Calculated properties

MgZn15Si8O40 [P1] by DFT (r2SCAN) -> crystal density 3.57 g/cm3, energy above the convex hull of competing phases 117 meV per atom, cohesive energy 4.64 eV atom⁻¹